Calculated properties

Within r2SCAN+rVV10, the reaction N-H* + Ru(cymene)(chd) → N-Ru(cymene)(chd·H)* (Ru(cymene)(chd) = (1,3-cyclohexadiene)(p-cymene)ruthenium) at a full inhibitor layer of acetic acid (bound by AcOH + NH2* → C2H3O2* + NH3; 4.3 per nm²) on a-Si3N4 with 4.3 NH2/nm² and 4.3 NH/nm² (1.16 nm² cell) (remark: a spectator ligand has slipped on or left its metal; one patch of a glass that a learned potential made; the slab has a lower form) is found to have a Bader net atomic charge of the reacting N at the saddle point of -2.04 e, a Bader net atomic charge of the reacting H at the saddle point of 0.22 e, a Bader net atomic charge of the reacting Ru at the saddle point of 0.64 e and a Bader net atomic charge of the reacting C at the saddle point of -0.12 e.